cubic BaSnO3 (Pm-3m), +1% uniaxial strain along [111], other dimensions held / PBEsol (remark: without LO-TO splitting) / highest-frequency Γ mode without LO–TO splitting 599 cm⁻¹; vs measured: BaSnO3 (cubic perovskite, Pm-3m): highest zone-centre phonon 723 cm⁻¹ (single crystal, LO3 mode, flux-grown, far-IR spectroscopy)
CuZn₂O₃ (Cm, monoclinic) / SevenNet-0 (machine-learned potential) (remark: without LO-TO splitting) / highest-frequency Γ mode without LO–TO splitting 499 cm⁻¹
Ir₇GeSi (P3m1, trigonal) / MACE-MPA-0 (machine-learned potential) (remark: without LO-TO splitting) / highest-frequency Γ mode without LO–TO splitting 457 cm⁻¹
NiAg3 (Cmmm) / EAM (force field) (remark: without LO-TO splitting) / highest-frequency Γ mode without LO–TO splitting 208 cm⁻¹